Computed values

Within r²SCAN+SOC, a ruthenium substitutional on zirconium in monoclinic ZrO₂ (25% Ru) is found to have a M_tot per cell of 1.992 μ_B, a maximum local spin moment of 1.512 μ_B and a max. abs. orbital moment on a single atom of 0.037 μ_B.